| Formula | Symmetry | Functional | Remark | Result |
|---|---|---|---|---|
| film of CrB-type NiB(110) on orthorhombic AlInN2(100) [wurtzite (11-20)], fit 2 | - | r2SCAN+rVV10 with HSE06 band edges | this method failed a lab check: a barrier's change between two metals on one substrate | electron barrier 0.807 eV; hole barrier 1.71 eV |
| monolayer CdCl2 stacked on monolayer HfSSe | - | r2SCAN+rVV10 | - | binding energy 10.9 meV/Å²; spacing 3.44 Å; interface dipole -0.0603 eV |
| F-43m InP(110) on P42/nmc ZrO2(100) | - | r2SCAN+rVV10 with HSE06 band edges | - | valence offset (film less substrate) 3.04 eV; conduction offset (film less substrate) -1.27 eV |
| V5C2 | C2/c | r2SCAN | - | formation energy -0.45 eV per atom |
| half-Heusler DyNiSb(100) with a trigonal ZrS2(0001) overlayer, fit 2 | - | r2SCAN+rVV10 | - | work of separation 1.30 J/m²; shortest distance across 2.22 Å; interface dipole 1.65 eV |
| Nb3Ge on Ge(111) | - | r2SCAN with HSE06 band edges | - | electron barrier 0.255 eV; hole barrier 0.398 eV |
| trigonal AlPO4(0001) with a hexagonal MoTe2(0001) overlayer | - | r2SCAN+rVV10 | - | work of separation 0.362 J/m²; shortest distance across 2.80 Å; interface dipole -0.919 eV |
| Ag(001) on WO3(001) | - | r2SCAN+rVV10 | - | spacing 1.71 Å |
| simple cubic BaBiO3 | - | r2SCAN | - | formation energy -1.97 eV per atom |
| WSi2(110)/single-layer ZrSe2 | - | r2SCAN+rVV10 | - | unrelaxed work of separation 0.942 J/m²; spacing 2.67 Å; work function of the contact 4.29 eV; change of vacuum level on adding the sheet 0.757 eV |
| Al0.25In0.75As/Ga0.25In0.75As interface, pseudomorphic on Ga0.25In0.75As(001) | - | HSE06 + SOC | - | electron barrier from the first layer into the second -0.310 eV; hole barrier from the first layer into the second -0.119 eV; calculated first layer's gap 0.853 eV; calculated second layer's gap 0.423 eV |
| Fm-3m TiN(100) on Fd-3m Si(110), fit 2 | - | r2SCAN+rVV10 | this method failed a lab check: work of separation | work of separation 1.47 J/m² |